Computed values

compound	system	functional	remark	Ir 4f7/2 core-level binding energy (CLBE, Fermi-level reference, aligned to one measured peak) [eV]	Ir 4f7/2 chemical shift referenced to the substrate's own Ir 4f7/2 line [eV]
bare Ir(111) surface	surface Ir atom (bonded to 9 Ir, and to Cl and W of the adsorbate; 0.1 Å above the adsorbate-free surface's top heavy atom) beside the adsorbed product of the step WCl5 → WCl4* + Cl*, adsorbed at an areal density of 0.98/nm²	RPBE ΔSCF on r2SCAN+rVV10 geometries	its lab check passed, but had no case like this; the product may have lower forms	60.52	-0.29